| formula | space group | functional | energy of formation [eV/atom] |
|---|---|---|---|
| cubic perovskite CsHgF3 | Pm-3m | HSE06 hybrid DFT | -2.07 |
| tetragonal Cl7Cs6F5V2 | P4/mmm | r2SCAN+U | -2.49 |
| cubic Ba2FeMgO6 | Fm-3m | r2SCAN meta-GGA | -2.28 |
| half-Heusler ScNiSb | F-43m | DFT (PBE) | -0.90 |
| monoclinic IrRh2Sb3Te3 | P21 | r2SCAN meta-GGA | -0.51 |
| monoclinic CsSbSe2 | C2/c | r2SCAN+rVV10 | -0.81 |
| cubic HgLu3N | Pm-3m | DFT (PBE) | -0.93 |
| tetragonal IrMn2 | I4/mmm | r2SCAN meta-GGA | -0.39 |
| orthorhombic Ag3CsHgTe3 | Cmme | r2SCAN+rVV10 | -0.35 |
| Na4CaO3 | P-1 | r2SCAN meta-GGA | -1.74 |
| triclinic Ba3Bi2O12Si3 | P-1 | HSEsol | -2.66 |
| monoclinic Fe4O12Sm3Th | Pm | HSE06 hybrid DFT | -2.65 |